First-principles data

1. InGaZnO₄ (amorphous, low density, 5.53 g/cm³), In atom (bonded to 5 O; to 6 O without the defect; 2.47 Å from the defect) at an O vacancy (charge 0; the missing O was bonded to 2 In and 1 Ga; nearest metals In at 1.5 Å, Ga at 1.7 Å, In at 2.5 Å, Zn at 3.2 Å and In at 3.5 Å): HSE06 on r²SCAN geometries (remark: such values missed their lab check, which had only other elements; a learned potential made the glass) quadrupole coupling constant C_Q of ¹¹⁵In 181 MHz